Simulation summary

r2SCAN meta-GGA gives VNaRb2O4 (space group P21/m) a net spin moment of 0.00 μ_B/atom.
r2SCAN meta-GGA gives B2 RuSc (space group Pm-3m) a net spin moment of 0.00 μ_B/atom.
r2SCAN meta-GGA predicts that CaNaCs2F5 (space group Pmmm) has a net spin moment of 0.00 μ_B/atom.
r2SCAN+rVV10 predicts that Cs2NaBiCl6 (caesium sodium bismuth chloride) (space group P-3m1) has a net spin moment of 0.00 μ_B/atom.
r2SCAN meta-GGA gives YCu2P2 (space group P-3m1) a net spin moment of 0.00 μ_B/atom.
r2SCAN meta-GGA predicts that Zr4Al3C6 (space group R3m) has a net spin moment of 0.00 μ_B/atom.
r2SCAN meta-GGA predicts that Nb2U2O11 (space group C2/m) has a net spin moment of 0.00 μ_B/atom.
r2SCAN meta-GGA gives LiMo6S8 (space group P1) a net spin moment of 0.00 μ_B/atom.
r2SCAN+rVV10 gives TiGe2N4 (space group P-3m1) a net spin moment of 0.00 μ_B/atom.
r2SCAN+D4 gives BiLiO2 (space group Ibam) a net spin moment of 0.00 μ_B/atom.
r2SCAN meta-GGA gives normal spinel magnesium thioindate a net spin moment of 0.00 μ_B/atom.
r2SCAN meta-GGA gives ThGe(PO4)2 (space group P-1) a net spin moment of 0.00 μ_B/atom.
r2SCAN meta-GGA gives ReP2 (space group Pnnm) a net spin moment of 0.00 μ_B/atom.
r2SCAN meta-GGA gives Zn2Cu3Ac (space group P6/mmm) a net spin moment of 0.00 μ_B/atom.
r2SCAN+rVV10 gives IrBa3C (space group Pmmm) a net spin moment of 0.21 μ_B/atom.
DFT (PBE) gives IrCa2 (space group Fm-3m) a net spin moment of 0.00 μ_B/atom.